crystal	case	functional	remark	result
free-standing ZrO₂ slab (parent phase: polar orthorhombic Pca21, orientation: (101), cation layers: 8)	polar axis: c, adsorbates: none	HSE06 on r²SCAN+rVV10 geometries	this method missed its lab check; it may have no barrier to the lower form; only metastable; the k-mesh can miss a band edge	IP (bulk VBM, P⁺ surface) 6.57 eV; E_vac − E_VBM(bulk) at the negative polar surface 8.41 eV
free-standing (001) slab of monoclinic (P21/c) Hf₀.₅Zr₀.₅O₂ with 6 cation layers	Hf/Zr alternating plane by plane, after adsorption of 1 H₂O per side per 27 Å² cell	r²SCAN+rVV10	not checked against measurements; sensitive to the arrangement of H; the k-mesh can miss a band edge	ionization energy (IE) on the side with the higher vacuum energy 7.12 eV; ionization potential (IP) at the face with the lower vacuum level 7.02 eV; electron affinity (E_vac − EC), higher-E_vac face 2.73 eV; E_vac − E_CBM on the side where the vacuum level is lower 2.63 eV; calculated Eg (counting any surface states) 4.4 eV
free-standing (110) slab of monoclinic (P21/c) HfO₂ with 6 cation layers	adsorbate-free	HSE06 on r²SCAN+rVV10 geometries	this method missed its lab check; the k-mesh can miss a band edge	ionisation energy from the bulk band edge (mean of both faces) 6.84 eV